| formula | symmetry | case | method | lowest optical phonon at the zone centre (negative if imaginary) [cm⁻¹] |
|---|---|---|---|---|
| BiAsSe | C2/m | at 0.5 GPa | r2SCAN+D3(BJ) | -30.22 |
| Ag3PS4 | Pmn21 | - | hybrid DFT (HSE06) | 30.44 |
| CdRbP | No. 187 | - | DFT (PBEsol) | 68.82 |
| GaN | - | strained +6.75% in shear between [1-100] and [11-20] | hybrid DFT (HSE06) | 140.9 |